DFT results

| Compound | Symmetry | System | Theory | Remark | Result |
|---|---|---|---|---|---|
| reaction RhOBr(g) → RhBr(g) + O(g) | - | - | CCSD(T)//ωB97X-D3(BJ) | not checked against measurements; some of this molecule's thresholds have a large triples correction | energy required to break the bond at T = 0 K 3.91 eV |
| rutile TiO2 with 2 Ti replaced by Y and 1 oxygen vacancy in a supercell of 8 formula units | - | lowest arrangement found, (110) film clamped to the lattice of SnO2, space group Imm2, the ideal rutile cell's axes a ≤ b | DFT (PBEsol) | the same calculation in PBEsol on the r2SCAN+rVV10 structure missed its lab check; for one orientation of the dopants | ion-clamped dielectric constant in the a direction 5.40; b-axis optical permittivity 5.40; clamped-ion dielectric constant in the c direction 5.96 |
| monoclinic β-Ga2O3 (C2/m) with 2.5% of the Ga atoms replaced by Ce (9.5×10²⁰ cm⁻³) | - | neutral dopants periodically arranged on sites with 6-fold oxygen coordination, undoped lattice constants from r2SCAN, SOC omitted | LAK on r²SCAN geometries | the same calculation in HSE06 missed its lab check; dopant states pin the Fermi level, so the carrier count is an estimate | E_F − E_V 3.817 eV; increase in the optical gap ΔE_g,opt 0.575 eV |
| InGaZnO4 quenched into the amorphous state at 270 K ps⁻¹ | - | Ga atom (bonded to 4 O; 2.36 Å from the defect) at an O vacancy holding two H (charge +2; as one H on metal and a hydroxyl; the missing O was bonded to 1 In, 1 Ga and 2 Zn; nearest metals Ga at 1.8 Å, In at 2.1 Å, Zn at 2.4 Å, Zn at 2.5 Å and In at 3.5 Å) | r2SCAN meta-GGA | such values missed their lab check; a learned potential made the glass; the sign means little, as η is near 1 | ⁷¹Ga quadrupole coupling constant (C_Q) -11.8 MHz; quadrupole asymmetry parameter η 0.97 |
| wurtzite-type Al0.75Sc0.25N with charge-balanced vacancy concentrations of 2.08% on the cation sublattice and 2.08% on the N sublattice | - | zero pressure, one Al35Sc12N47 SQS | DFT (PBEsol) | - | unit-cell dimension a 3.240 angstrom; c-axis length 4.954 angstrom |
| In-Ga-Zn oxide (amorphous, 1:3:2 metal atomic ratio) | - | Zn atom (bonded to 4 O at 1.97 to 2.14 Å), pristine, quenched model 5 | LAK on r²SCAN geometries | such values missed their lab check; a learned potential made the glass | C_Q (e²qQ/h) of ⁶⁷Zn -18.5 MHz |
| reactant complex of the gas-phase ligand exchange Si(CH3)3(N(CH3)2) + SiH2Cl2 → SiCl(CH3)2(N(CH3)2) + SiH2ClCH3 | - | calculated as a singlet | r²SCAN-D4//ωB97X-D3(BJ) | not checked against measurements | relative enthalpy at 298 K (vs. separated reactants) -17.5 kJ/mol |
| gas-phase reaction Y(OEt)3 + NH3 → Y(NH2)(OEt)2 + EtOH | - | - | ωB97M-V//PBE0-D3(BJ) | not checked against measurements | heat of reaction at 298 K (ΔH, negative if exothermic) 79.0 kJ/mol; ΔG (298 K, 1 bar) 74 kJ/mol; ΔG (500 K, 1 bar) 68 kJ/mol; ΔG (700 K, 1 bar) 61 kJ/mol |
| In-Ga-Zn oxide (amorphous, 10:1:1 metal atomic ratio) | - | O atom (bonded to 3 In; 2.98 Å from the defect) at an O vacancy (charge +2; the missing O was bonded to 4 In; nearest metals In at 2.2 Å, In at 2.5 Å, In at 2.6 Å, In at 2.6 Å and In at 3.7 Å) | r2SCAN meta-GGA | not checked against measurements; a learned potential made the glass; without the cell's charged background, about 0.2 eV higher per unit of positive charge; with the core hole its sign may differ | initial-state chemical shift of the O 1s binding energy from its mean in the defect-free film 0.06 eV; initial-state oxygen 1s core-electron binding energy minus that of the same atom without the defect 0.44 eV |
| B incorporated interstitially at the interface of a commensurate heterostructure of tetragonal MoSi2(110) and Ta-terminated WC-type TaN(0001) | - | Γ = 1/0.71 atoms/nm², 4:9 interface supercell, twisted by 0.1°, TaN lattice strained 2.8% and 2.5% | RPBE | not checked against measurements; an idealized interface, with no sites tried inside the TaN | segregation energy of the most favorable segregation site, with respect to an interstitial site in bulk MoSi2 (negative for binding) -2.08 eV |
| cyclo[CH2CH2CH2CH2CH2CH2CHCH] adsorbed on Al/Ir-terminated IrAl(110) | - | - | RPBE//rev-vdW-DF2 | the same calculation in rev-vdW-DF2 missed its lab check | E_ad (negative = bound) -0.38 eV; energy of formation from CH4(g) and H2(g) 7.69 eV |
| a-SiO2 surface at a coverage of 4.1 OH/nm² | - | band of the rock of CH2 bonded to C and N (mixed with the rock of CH3 bonded to C; the lower in wavenumber of 2 such; 3 modes per cell) at the reacting site before the step O-H* + O-Hf(NEtMe)3* → (O)2Hf(NEtMe)2* + HNEtMe (earlier: Hf(NEtMe)4 binds at O-H and loses NEtMe as HNEtMe), in-plane cell area of 1.5 nm² | r²SCAN+rVV10 | such values missed their lab check in r2SCAN+rVV10; one small patch, and a learned potential made the glass | harmonic frequency ω of the band's lowest-frequency mode 790 1/cm; harmonic wavenumber of the highest mode in the band 820 1/cm |
| monoclinic (P21/c) HfO2 with B on 12.5% of the cation sites and compensating vacancies on 3.12% of the O sites | - | stress-free, one quasi-random Hf28B4O62 cell | HSE06 on r²SCAN+rVV10 geometries | not checked against measurements | calculated band gap E_g (counting any defect levels) 5.64 eV |
| N on O's site in amorphous In-Ga-Zn oxide (In:Ga:Zn = 1:4:1) | - | at an O site originally bonded to Ga at 1.81 Å, Ga at 1.93 Å, Ga at 1.94 Å, Fermi level at the conduction band minimum, against ½N2 and ½O2 | HISS | a learned potential made the glass; not checked against measurements, and a related check on crystals missed; one site in one model; includes a lasting rearrangement of the glass | E_f (q = -1) 2.53 eV |
| Ru(acac)2(CO)2/HCOOH thermal ALD process for Ru on Ru(10-15) | - | doses: 10 Pa for 2 s then 100 Pa for 10 s, with 5 s purges, acac: acetylacetonate | a mean-field microkinetic model on r²SCAN+rVV10//rev-vdW-DF2 (worse than guessing on published processes) | this model missed its lab check; every site acts as a step edge in the model; the precursor already loosens a ligand as it lands; the model has no sink for the precursor's carbon, so any that stays limits growth; self-limited growth | net areal density of Ru atoms added per cycle at 300 °C 1.9 atoms/nm²; net areal density of Ru atoms added per cycle at 400 °C 2.9 atoms/nm² |
| 3-layer stack of α-In2Se3 (fourfold side down) in AbBcA CbBaC AbBcA stacking | - | site letters run upward through the stack, cations lowercase and anions uppercase | rev-vdW-DF2 | not checked against measurements; rough, as the gap is nearly or fully closed | ⟨φ⟩_2 − ⟨φ⟩_1 (layer averages of the electrostatic potential at the atoms, numbered from the lowest layer) -650.2 mV; ⟨φ⟩_3 − ⟨φ⟩_2 (layer averages of the electrostatic potential at the atoms, numbered from the lowest layer) -607.7 mV |
| gas-phase reaction RhCl2 → RhCl + Cl | - | - | a collision-limit estimate on ωB97M(2)//PBE0-D3(BJ) | not checked against measurements; spin-orbit coupling is treated only roughly | log₁₀ of the upper-bound high-pressure-limit rate coefficient in s⁻¹ at 200 °C -17.9; log₁₀ of the upper-bound high-pressure-limit rate coefficient in s⁻¹ at 300 °C -11.9; log₁₀ of the upper-bound high-pressure-limit rate coefficient in s⁻¹ at 400 °C -7.7 |
| a single Re adatom on monolayer WSe2 | - | unreacted with the surface | r²SCAN+rVV10 | this method missed its lab check; rests on an intact structure that is metastable against reacting with the surface | energy gain on adsorption of an isolated atom, E(slab) + E(free atom) − E(adatom/slab) 0.80 eV |
| hexagonal tungsten monocarbide | P-6m2 | r2SCAN-relaxed structure | HSE06 hybrid DFT | - | ρλ along the a axis at constant λ 41.1 ×10⁻¹⁶ Ω m²; (ρ₀λ)_c, constant mean free path 38.7 ×10⁻¹⁶ Ω m²; resistivity × mean free path (constant MFP, based on direction-averaged conductivity) 40.3 ×10⁻¹⁶ Ω m² |
| electron-impact fragmentation of SeH(NCO) gas into the positive ion SeH⁺ and the negative ion NCO⁻ | - | - | CCSD(T)//ωB97X-D3(BJ) | not checked against measurements | thermodynamic threshold (T = 0 K) 8.65 eV |
| elementary step SiH3CH2CHCH2* + * → SiH2CH2CHCH2* + H* on CoSi2(111) with Si termination | - | - | optB88-vdW//rev-vdW-DF2 | not checked against measurements | reaction energy at infinite separation of the adsorbed species -0.85 eV |
| single Sc atom on freestanding monolayer h-BN with one B vacancy | - | adsorbed state, relaxed | r²SCAN+rVV10 | this method missed its lab check | normal distance to the central plane of the 2D layer 1.36 angstrom |
| amorphous SiCN:H with a hydrogen content of 39 at.% (simulation cell Si36N22C28H54) | - | reaction Si-N + HF → Si-F + H-N of one molecule with one Si-N bond, single representative site, d(Si–N) = 1.77 Å, attacked Si coordination: 1 N + 3 C, leaving N coordination: 3 Si, ∠Si–N–Si = 113° and 119° to the breaking bond | r²SCAN on r²SCAN+rVV10 geometries | not checked against measurements; the glass is a bond-switching model | pre-reactive complex energy relative to the separated reactants (free molecule and empty glass) -0.47 eV |
| ZnO | P63mc | slip by 1/3[1-100] on (0001), in the glide set, with 10×10²⁰ free holes per cm³ | r2SCAN meta-GGA | not checked against measurements | γ_us (normal relaxation only) 983 mJ/m²; u_max/u_slip on the γ-line, with relaxation only perpendicular to the slip plane 0.5; maximum restoring stress, relaxation along the plane normal only 17.25 GPa; generalized stacking fault energy (GSFE) at the end of the slip path, relaxed only normal to the fault plane 67.4 mJ/m² |
| amorphous SiCN:H with a hydrogen content of 21 at.% (simulation cell Si46N32C26H28) | - | one NO molecule | r²SCAN on r²SCAN+rVV10 geometries | not checked against measurements; the glass is a bond-switching model; the search can miss sites where the gas takes an electron or reacts; for the intact gas, which may also react with the glass; may be too low, as a cell with no path isn't counted; in some cells the gas reacts beyond the saddle | activation energy for permeation, from the gas phase to the top of the easiest path through the glass (median of 3 cells) 1.18 eV; median of E_TS − E_min for diffusion over 3 cells (TS: highest point of the easiest path through the glass, min: lowest-energy site) 1.30 eV |
| pair of neutral Cl and Mo atoms in vacuum | - | lowest state found, E(AB) − E(A) − E(B) | scalar-relativistic Hartree-Fock | not checked against measurements | interaction energy at a separation of 0.6 Å 762.4 eV; interaction energy at a separation of 0.7 Å 471.6 eV; interaction energy at a separation of 0.8 Å 298.7 eV; interaction energy at a separation of 0.9 Å 189.3 eV; interaction energy at a separation of 1 Å 121.8 eV; interaction energy at a separation of 1.1 Å 79.40 eV |
| the reaction tmm* → CH2C(CH)CH2* + H* on Mo(111) | - | tmm: trimethylenemethane | RPBE//rev-vdW-DF2 | - | activation energy from the adsorbed reactant 1.02 eV |
| fcc gold | - | r2SCAN-relaxed structure | HSE06 hybrid DFT | - | specific Sharvin conductance, (001) plane 0.857 ×10¹⁵ S/m²; specific Sharvin conductance, (110) plane 0.898 ×10¹⁵ S/m²; specific Sharvin conductance, (111) plane 0.844 ×10¹⁵ S/m² |
| hydrogen-terminated silicon (100)-(2×1) with one hydrogen atom at each end of every dimer | - | band of the Si-H stretch of SiH bonded to three Si (one mode per cell) at the reacting site before the step Si-H* + AlMe3 → Si-AlMe2* + CH4, in-plane cell area of 1.2 nm² | r²SCAN+rVV10 | - | average length of the stretching bonds 1.493 angstrom; bond-projected interatomic force constant in Cartesian coordinates 16.1 eV/Å² |
| Ir (iridium) | Fm-3m | randomly placed interstitial B atoms, concentration of 5.8 per 100 host sites | DFT (PBEsol) | - | density of states at the Fermi level 0.92 states/(eV atom) |
| HfO2 (hafnium(IV) oxide) | P4_2/nmc | fluorine in an interstitial position (F(i)) | r²SCAN with HSE06 band edges | a lower state may be missing; a charge may not be stable; the host's gap may be too narrow; the carriers probably lie mostly on the host's atoms | (+3/+1) level relative to the valence band maximum 1.40 eV; (+3/+1) level's depth below the conduction band minimum 4.96 eV; (+1/-1) level relative to the valence band maximum 1.93 eV; (+1/-1) level's depth below the conduction band minimum 4.43 eV |
| polar o-HfO2 co-doped on the cation sublattice with La (6.25%) and Nb (6.25%) | - | zero external stress, single Hf28La2Nb2O64 SQS cell, concerted ferroelectric switching by O migration across the cation layers via Pbcm | r²SCAN+rVV10 | - | average relative displacement of anions and cations on polarization reversal 0.705 angstrom; mean effective charge of an anion over its switching displacement -2.03 e |